crystal, space group, theory, result
Na5ReO6, C2/m, r²SCAN, second-order elastic constant C44 30.9 GPa; second-order elastic constant C55 46.1 GPa; second-order elastic constant C66 49.3 GPa; second-order elastic constant C15 14.1 GPa; second-order elastic constant C25 -3.0 GPa; second-order elastic constant C35 2.2 GPa
C11H12N4, #2, r2SCAN+rVV10, second-order elastic constant C24 -0.9 GPa; second-order elastic constant C25 0.0 GPa; second-order elastic constant C26 -7.8 GPa; second-order elastic constant C34 -6.3 GPa; second-order elastic constant C35 -2.1 GPa; second-order elastic constant C36 -0.4 GPa